{"compound": "Ir(111)/AlF3(11−20) (rhombohedral trifluoride structure) stack", "method": "r2SCAN+rVV10", "spacing [Å]": 2.79}
{"compound": "InGaAs (In fraction 0.5625)/AlAsSb (Sb fraction 0.0625) interface on a (001) InP substrate", "method": "HSE06 + SOC", "electron barrier from the first layer into the second [eV]": 0.632, "hole barrier from the first layer into the second [eV]": 0.326, "calculated first layer's gap [eV]": 0.601, "calculated second layer's gap [eV]": 1.56}
{"compound": "Th2SnO2", "space_group": "I4/mmm", "method": "DFT (r2SCAN)", "net moment [μB/atom]": 0.0}
{"compound": "Cd9O2S7", "space_group": "P-4m2", "method": "r2SCAN+rVV10", "bulk modulus [GPa]": 71}
{"compound": "antiperovskite Ca3SnO", "method": "DFT (PBEsol)", "bulk modulus [GPa]": 60}
{"compound": "Sc2InO", "space_group": "P63/mmc", "method": "DFT (r2SCAN)", "bulk modulus [GPa]": 109}
{"compound": "Ti3Si", "space_group": "P42/n", "method": "DFT (r2SCAN)", "volume [Å³/atom]": 16}
{"compound": "film of body-centered tetragonal In(110) on monoclinic ScTaO4(110), lattice match 2", "method": "r2SCAN+rVV10", "shortest distance across [Å]": 2.33, "interface dipole [eV]": 0.286}
{"compound": "film of hexagonal Ti(10-11) on perovskite CaSnO3(010)", "method": "r2SCAN+rVV10", "shortest distance across [Å]": 1.90, "interface dipole [eV]": 0.570}
{"compound": "rhombohedral PdCoO2(0001) deposited on hexagonal AlN(11-20)", "method": "r2SCAN+rVV10 with HSE06 band edges", "remark": "this method failed a lab check: a barrier's change between two metals on one substrate", "electron barrier [eV]": 3.65, "hole barrier [eV]": 2.00}
{"compound": "Im-3m W(110) on P63mc BeO(11-20)", "method": "r2SCAN+rVV10 with HSE06 band edges", "remark": "this method failed a lab check: a barrier's change between two metals on one substrate", "electron barrier [eV]": 4.73, "hole barrier [eV]": 4.86}
{"compound": "film of cubic LaB6(111) on trigonal MgBr2(0001)", "method": "r2SCAN+rVV10", "shortest distance across [Å]": 3.27, "interface dipole [eV]": 0.340}